Simulation summary

ordered Nb2In0.5Al0.5C (P-6m2), on the lattice of V4InAlC2 | optB88-vdW | electronic DOS in a window of about ±0.2 eV centered on the Fermi energy: 0.370 states/eV per atom
In2TaO4 (Imma) | PBEsol | electronic DOS in a window of about ±0.4 eV centered on the Fermi energy: 0.181 states/eV per atom
Hg8SeS3Te4 (C2) | PBEsol+D3(BJ) (remark: doubtful: it includes the strain energy of another functional's geometry) | formation enthalpy: -0.14 eV atom⁻¹
In6BaSi2 (P4/mmm) | r²SCAN | mass density: 6.260 g/cm^3 | ⟨dNN⟩: 2.947 Å | average nearest-neighbor distance at the 5-coordinate Si site: 2.809 Å
Au3In2 (P-3m1), -0.8% biaxial strain in the (10-10) plane | r²SCAN | average volume per atom: 21.2 Å^3/atom
Sc4AsS3 (I4/mmm) | r²SCAN | formation enthalpy: -2.00 eV atom⁻¹
CaS2C2O6F6 (R-3), -2.4% biaxial strain in the (0001) plane | r2SCAN+D3(BJ) | computed Eg (direct): 7.825 eV
ordered Y3Sc0.5Ga0.5N4 (P2/m), +3% biaxial strain in the (001) plane | MACE-MPA-0 (machine-learned potential) | average volume per atom: 14.4 Å^3/atom